{"compound": "Ba3Tm2O5Cl2", "space_group": "I4/mmm", "system": "Br incorporated on the Cl sublattice (BrCl), 1/4 substitution", "method": "DFT-PBEsol", "net spin magnetisation per cell [μ_B]": 8, "largest on-site spin moment [μ_B]": 1.815}
{"compound": "LaLu5IrTe2", "space_group": "Amm2", "method": "DFT (r2SCAN)", "average volume per atom [Å3/atom]": 26.2}
{"compound": "NiAl8", "space_group": "I4/mmm", "method": "v2-sregTM", "N(E) within ~0.4 eV of E_F [states/eV per atom]": 0.429}
{"compound": "Sr3Si5", "space_group": "P31m", "system": "neutral Si vacancy (VSi) (3-fold site), in the silicon-rich limit, using a cell of 48 atoms", "method": "PET-OMAD-S (machine-learned potential)", "E_form [eV]": 1.89}
{"compound": "Co2FeIn", "space_group": "Immm", "method": "r²SCAN+rVV10", "net magnetic moment μ [Bohr magnetons per atom]": 1.37}
{"compound": "Zr4GaSi", "system": "(101)-oriented film, thickness t ≈ 8 Å (ordered-cell indices), Sn substitution at the outermost Ga sites", "method": "DFT-PBEsol", "mean NN distance [angstrom]": 2.747, "out-of-plane distance between the outermost atoms [angstrom]": 7.071, "first-neighbor distance from a substitutional site to the film's host atoms [angstrom]": 2.942}
{"compound": "Fe4Co4Ni5", "space_group": "I4/m", "method": "MEAM (force field)", "Voigt–Reuss–Hill shear modulus [GPa]": 77.74, "Hill-averaged Young's modulus [GPa]": 205.4, "elastic constant C11 [GPa]": 273.5, "elastic constant C12 [GPa]": 150.9, "elastic constant C13 [GPa]": 153.0, "elastic constant C33 [GPa]": 262.9}
{"compound": "Ga3Al3PAs5", "space_group": "Pmm2", "system": "Si substituting for Ga (next to 3 As and 1 P), 1 in 6", "method": "hybrid DFT (HSE06)", "remark": "doubtful", "substitutional energy [eV]": 1.86}
{"compound": "Ba3Sr2Ca", "space_group": "Cmmm", "system": "(100) surface, 13.3 Å film", "method": "DFT-PBEsol", "theoretical energy band gap [eV]": 0.00}
{"compound": "CuZr2Sb3", "space_group": "P-4m2", "method": "DFT (r2SCAN)", "N(E) within ~0.4 eV of E_F [states/eV per atom]": 0.504}
{"compound": "Ti5PdSb2", "space_group": "I4/mcm", "method": "SevenNet-l3i5 (machine-learned potential)", "Voigt–Reuss–Hill shear modulus [GPa]": 30.66, "Hill-averaged Young's modulus [GPa]": 84.49, "elastic constant C11 [GPa]": 180.4, "elastic constant C12 [GPa]": 116.4, "elastic constant C13 [GPa]": 69.89, "elastic constant C33 [GPa]": 172.9}
{"compound": "Li2HgBr4", "space_group": "P-42m", "system": "Ga incorporated on the Hg sublattice (GaHg), 1/4 substitution", "method": "DFT (r2SCAN)", "remark": "doubtful", "net spin magnetisation per cell [μ_B]": 0.407, "largest on-site spin moment [μ_B]": 0.054}
{"compound": "Y2MnNi4P3", "space_group": "P-4m2", "system": "Re incorporated on the Mn sublattice (ReMn), 1/4 substitution", "method": "DFT-PBEsol", "substitutional energy [eV]": 1.17}
{"compound": "(100)-oriented MgCd2Hg2S5 surface", "space_group": "I-4m2", "system": "8.3 Å thin film", "method": "HISS+SOC", "theoretical lowest direct bandgap [eV]": 2.681}
{"compound": "(010)-oriented CsRbPb2Bi2 surface", "space_group": "Imm2", "system": "10.5 Å thin film", "method": "DFT-PBEsol", "surface energy σ [J/m2]": 0.23}
{"compound": "orthorhombic barium silicide", "system": "Fe incorporated on the Si sublattice (FeSi) (site 1 of 3), 1/32 substitution", "method": "hybrid DFT (HSE06)", "unit-cell parameter a [angstrom]": 8.950, "b lattice parameter [angstrom]": 6.755, "length of lattice vector c [angstrom]": 11.58, "average bond length at the dopant site (3 nearest neighbors) [angstrom]": 2.538, "relative variation of the volume per atom [%]": 0.063}
{"compound": "chalcopyrite silver gallium ditelluride", "system": "Re incorporated on the Ga sublattice (ReGa), 1/8 substitution", "method": "DFT (LDA)", "remark": "doubtful: it includes the strain energy of another functional's geometry", "substitutional energy [eV]": 3.43}
{"compound": "Mg9In2Sn", "space_group": "P4/mmm", "system": "neutral Mg vacancy (VMg) (site 2 of 4), pure-element reservoirs, 24-atom supercell", "method": "DFT-PBEsol", "E_form [eV]": 0.87}
{"compound": "(100)-oriented HfTi2O surface", "space_group": "Cmmm", "system": "4.6 Å thin film", "method": "DFT (r2SCAN)", "N(E) within ~0.2 eV of E_F [states/eV per atom]": 0.928}
{"compound": "Sc3Pd2Al2Ga2", "space_group": "Pm", "method": "DFT (r2SCAN)", "N(E) within ~0.4 eV of E_F [states/eV per atom]": 0.536}
{"compound": "Mg4CuO5", "space_group": "I4/mmm", "system": "Ag incorporated on the Cu sublattice (AgCu), 1/5 substitution", "method": "DFT-PBEsol", "N(E) within ~0.4 eV of E_F [states/eV per atom]": 0.184, "spin polarisation near the Fermi level [%]": -17.29, "net spin magnetisation per cell [μ_B]": 3.097, "largest on-site spin moment [μ_B]": 0.428}
{"compound": "(101)-oriented FePt4Pd surface", "space_group": "P4/mmm", "system": "10.6 Å thin film", "method": "DFT-PBEsol", "N(E) within ~0.2 eV of E_F [states/eV per atom]": 1.299, "spin polarisation near the Fermi level [%]": 4.30, "largest on-site spin moment [μ_B]": 3.133}
{"compound": "MgCd4Zn3O8", "space_group": "P3m1", "system": "neutral Zn vacancy (VZn) (site 1 of 3), pure-element reservoirs, 48-atom supercell", "method": "DFT-PBEsol", "E_form [eV]": 5.42}
{"compound": "(10-11)-oriented Zr2N2Se surface", "space_group": "P63/mmc", "system": "12.2 Å thin film", "method": "DFT (LDA)", "conduction band minimum below the vacuum level [eV]": 4.92}